Simulation summary

We ran r²SCAN+rVV10 with HSE06 band edges on R-3m Sb(0001) on Immm K2PtS2(001) (remark: this method failed a lab check: a barrier's change between two metals on one substrate) and found that its n-SBH is 1.83 eV and its p-SBH is 0.578 eV.
We ran r²SCAN+rVV10 on ThP(100)/Ba2Nb5O9(001) and found that its work of interfacial separation is 2.27 J/m2, its shortest nearest-neighbor distance across the interface is 2.50 Å and its contact potential difference Φ(film) − Φ(substrate) is -0.176 eV.
We ran r²SCAN+rVV10 on Au(110)/CaIn2P2(10-10) (remark: this method failed a lab check: work of separation) and found that its work of interfacial separation is 1.23 J/m2.
When YSi on InAs(001) is calculated with r²SCAN with HSE06 band edges (remark: this method failed a lab check: a barrier's change between two contacts on one III–V crystal; this method failed a lab check: a barrier's change between two nitrides or other such compounds on Si or Ge), the n-SBH is -0.603 eV and the p-SBH is 0.853 eV.